According to DFT (PBEsol), F_O in the TiN(001)/m-HfO$_{2}$(010)/TiN(001) stack with 7.5 excess O per nm² (distance to the outermost electrode plane 1.6 Å, interface 1, neighbours: 1 Hf, 1 Ti, sheet density 9.4×10¹³ cm⁻²) (remark: one site in one model; only its sign was checked against measurements) has a shift of the metal/oxide barrier for electrons (positive toward higher effective work function) of -0.07 eV.